DFT results

[DFT-PBEsol] Co2FeSb [I4/mmm] (remark: without LO-TO splitting): top zone-centre optical mode = 240 1/cm
[GW (G0W0 from HSE06)] In2ScYN4 [Pmm2], uniaxially strained by -1% along [001]: calculated minimum vertical band gap = 2.757 eV